* α-cristobalite SiO2(101) with single silanols (one OH per surface Si) at 4.9 per nm², reaction Ge-O-H* + Hf(NMe2)4 → Ge-O-Hf(NMe2)3* + HNMe2 (next cycle's ligand exchange; following O-H* + GeCl4 → O-GeCl3* + HCl and then O-GeCl3* + H2O → O-GeCl2(OH)* + HCl and then O-GeCl2(OH)* + H2O → O-GeCl(OH)2* + HCl and then O-GeCl(OH)2* + H2O → O-Ge(OH)3* + HCl; the grafted Ge is bonded to one O of the surface), 1.63 nm² cell: r²SCAN+rVV10 (remark: not checked against measurements; other bonds change too) reaction energy with both reactants and products at infinite separation -1.34 eV